Simulation summary

LiC6 in P6/mmm was studied in DFT (r2SCAN), where its a equals 4.3052 Å and its length of lattice vector c equals 3.6817 Å. Measurements on it find a = 4.305, c = 3.706 Å (first-stage graphite intercalation compound).